{"compound": "single F-for-O substitution in amorphous-phase Ga₂O₃", "system": "on a threefold-coordinated O site with Ga neighbors at 1.86, 1.86 and 1.91 Å in the pristine host", "method": "HISS", "remark": "a learned potential made the glass; not checked against measurements; one site in one model; includes a lasting rearrangement of the glass", "(+1/−1) transition level below the conduction band [eV]": 0.75}
{"compound": "peroxide-type STH defect (q = +2) in a-InGaZnO (In/Ga/Zn = 1/2/1)", "system": "localized within a few Å of an O site at the valence band maximum, originally coordinated by three Zn at 1.89, 1.92 and 1.94 Å", "method": "r2SCAN meta-GGA", "remark": "a learned potential made the glass; not checked against measurements, and a related check on crystals missed; one site in one model; includes a lasting rearrangement of the glass; the holes would rather be in the valence band", "(+2/0) transition level below the conduction band [eV]": 1.81, "(+2/0) transition level above the valence band [eV]": -0.13}
{"compound": "Cl_O in amorphous In-Zn oxide (In:Zn = 1:3)", "system": "former O site (originally 3 × In at 2.08/2.11/2.35 Å, 1 × Zn at 2.15 Å)", "method": "r2SCAN meta-GGA", "remark": "a learned potential made the glass; not checked against measurements; one site in one model; in a larger cell the conduction band may take its electrons", "(+1/−1) transition level below the conduction band [eV]": -1.60}
{"compound": "an O vacancy in amorphous InGaZnO4 of low density (4.75 g/cm³)", "system": "mean over 6 sites with 2 In + 1 Ga around the O site", "method": "HSE06 hybrid DFT", "remark": "a learned potential made the glass; not checked against measurements; the RPA puts such levels lower in energy", "+2/0 defect level depth below the conduction band edge (positive = below E_C), after any hop to a lower-energy site in each charge state [eV]": 0.35}
{"compound": "interstitial O in amorphous In-Ga-Zn oxide (In:Ga:Zn = 2:1:1)", "system": "at a site where it rests at charge 0 as a peroxide ion, with O bonded to Ga at 2.01 Å, In at 2.18 Å, and O bonded to In at 2.20 Å, In at 2.21 Å, In at 2.60 Å", "method": "r2SCAN meta-GGA", "remark": "a learned potential made the glass; not checked against measurements, and a related check on crystals missed; the RPA puts such levels lower in energy; one site in one model", "(0/−2) transition level below the conduction band [eV]": 0.46}
{"compound": "single N-for-O substitution in amorphous-phase In₂O₃", "system": "O site originally coordinated by four In atoms at 2.17, 2.18, 2.29 and 2.37 Å", "method": "DD-PBE0", "remark": "a learned potential made the glass; not checked against measurements, and a related check on crystals missed; one site in one model", "(+1/−1) transition level below the conduction band [eV]": 0.07, "(+1/−1) transition level above the valence band [eV]": 2.53}
{"compound": "N on O's site in amorphous In-Ga-Zn oxide (In:Ga:Zn = 1:4:1)", "system": "at an O site originally bonded to Ga at 1.87 Å, Ga at 2.10 Å, In at 2.18 Å", "method": "HSE06 hybrid DFT", "remark": "a learned potential made the glass; not checked against measurements, and a related check on crystals missed; the RPA puts such levels lower in energy; one site in one model", "(+1/−1) transition level below the conduction band [eV]": 0.95}
{"compound": "F_O in amorphous In-Ga oxide (In:Ga = 1:2)", "system": "O site originally coordinated by four Ga atoms at 1.88, 1.94, 2.03 and 2.07 Å", "method": "DD-PBE0", "remark": "a learned potential made the glass; not checked against measurements; one site in one model; includes a lasting rearrangement of the glass", "(+1/−1) transition level below the conduction band [eV]": -0.15}
{"compound": "F on O's site in amorphous Ga-Zn oxide (Ga:Zn = 1:2)", "system": "at an O site originally bonded to Ga at 1.89 Å, Zn at 1.96 Å, Zn at 2.01 Å, Zn at 2.02 Å", "method": "HSE06 (relaxed in HSE06)", "remark": "a learned potential made the glass; not checked against measurements; one site in one model; the ion has left its site, so it's more like an interstitial near a neutral vacancy", "(+1/−1) transition level below the conduction band [eV]": -0.47}
{"compound": "interstitial oxygen in amorphous indium gallium zinc oxide (In:Ga:Zn = 1:1:2)", "system": "site forming a peroxide in charge state 0, one O bonded to Ga (1.96 Å) and Zn (2.06 Å), the other to Ga (1.88 Å) and Zn (1.93 Å)", "method": "r2SCAN meta-GGA", "remark": "a learned potential made the glass; not checked against measurements, and a related check on crystals missed; the RPA puts such levels lower in energy; one site in one model", "(0/−2) transition level below the conduction band [eV]": 1.21}
{"compound": "interstitial H in amorphous In-Zn oxide (In:Zn = 5:1)", "system": "mean over sites", "method": "HISS", "remark": "a learned potential made the glass; not checked against measurements", "(+1/-1) transition level below the conduction band minimum (only hydride configurations counted for charge -1) [eV]": -1.04}
{"compound": "F_O defect in a-In-Ga-Zn-O with a cation ratio of In:Ga:Zn = 1:3:2", "system": "on a threefold-coordinated O site with Ga neighbors at 1.87, 1.87 and 1.88 Å in the pristine host", "method": "HSE06 hybrid DFT", "remark": "a learned potential made the glass; not checked against measurements; one site in one model", "(+1/−1) transition level below the conduction band [eV]": -0.55}